tetragonal CaLaCuO4 (space group I4mm, no. 107) / DFT-r2SCAN / net spin moment 0.00 Bohr magnetons per atom